Simulation summary

An In atom (bonded to 6 O at 2.06 to 2.50 Å) in amorphous InGaZnO4 (sample 7, generated by quenching, no defect introduced) was studied in HSE06 on r²SCAN geometries (remark: such values missed their lab check, which had only other elements; a learned potential made the glass), where its quadrupole coupling C_Q of ¹¹⁵In equals 332 MHz.